HSE predicts that V_O with added S near the a-SiO2/a-InGaZnO4 interface (3.3 Å from interface 1 on the amorphous InGaZnO4 side) (remark: one site in one model; one charge is only metastable; the glass itself may hold the carrier; this method missed its lab check) has a (+2/+1) charge transition level above the VBM of amorphous InGaZnO4 of 2.74 eV.